Computed values

C4H12Ag2N4O8Pt (P21/c), at 1.5 GPa | rVV10 (remark: doubtful) | hole mass (harmonic mean over directions): 0.873 m_e
Sn2TiS2Se4 (P-3m1, no. 164) | r2SCAN+rVV10 | hole mass (harmonic mean over directions): 0.481 m_e
SnGeSi4 (Cm, no. 8) | MS1 | hole mass (harmonic mean over directions): 0.205 m_e
NaFeAlH6 (P312, no. 149), +1.5% biaxial strain in the (0001) plane | TASK (remark: doubtful) | hole mass (harmonic mean over directions): 7.045 m_e
magnesium aluminate (R3m, no. 160), -3.6% uniaxial strain along [11-20], other dimensions held | HSEsol (remark: doubtful) | hole mass (harmonic mean over directions): 1.676 m_e
Ge2H8N2 (P21/c, no. 14) | r2SCAN+D3(BJ) (remark: doubtful) | hole mass (harmonic mean over directions): 2.892 m_e
Sc2NbVO8 (I-4m2, no. 119) | PBEsol | hole mass (harmonic mean over directions): 3.168 m_e
NaCaPbNbO6 (F-43m, no. 216) | PBEsol (remark: doubtful) | hole mass (harmonic mean over directions): 1.483 m_e
RbLi2BrCl2 (Immm, no. 71), +1.6% uniaxial strain along [010] | TASK (remark: doubtful) | hole mass (harmonic mean over directions): 1.866 m_e
Sr4ZnCdSn4O2S12 (P-4, no. 81) | r2SCAN (remark: doubtful) | hole mass (harmonic mean over directions): 1.681 m_e
CuGeF4 (C2/c, no. 15), on the lattice of MnGeF4 | HSE06 (remark: doubtful) | hole mass (harmonic mean over directions): 3.308 m_e
Sr4N2HBr (R-3m) | TASK (remark: doubtful) | hole mass (harmonic mean over directions): 3.556 m_e